Simulation summary

With r²SCAN, we obtain for F on O's site in amorphous In-Ga-Zn oxide (In:Ga:Zn = 2:1:2) (at an O site originally bonded to Ga at 1.90 Å, Zn at 2.05 Å, Zn at 2.05 Å, Zn at 2.05 Å) (remark: a learned potential made the glass; not checked against measurements; one site in one model) a Fermi level, counted upwards from the conduction band minimum, at which the ion takes two electrons and parts into a neutral O vacancy and a distant ion (charge +1) of 1.18 eV.
With HSE06, we obtain for an aluminum dopant on a hafnium site neighboring an yttrium dopant on a zirconium site in ordered Hf₀.₅Zr₀.₅O₂ (space group Pc) (polar orthorhombic phase, Hf and Zr in alternate (001) planes, charge -1, spin 1/2, about C1 symmetry, nucleus: O with 1 Al at 1.98 Å, 1 Hf at 2.05 Å and 1 Zr at 2.21 Å, 2.47 Å from the atom with the most spin) (remark: this charge is never the stable one) a ¹⁷O isotropic hyperfine coupling constant of -23.4 MHz, an electron–nuclear dipolar coupling constant T for ¹⁷O (A∥ = A_iso + 2T) of -18.0 MHz, a nuclear quadrupole coupling constant of ¹⁷O of -1.45 MHz, a nuclear quadrupole coupling asymmetry η of 0.41, a net unpaired spin inside the atomic Voronoi polyhedron of 0.105 electrons and a l = 0 projected spin population in the atom's PAW sphere of 0.004 electrons.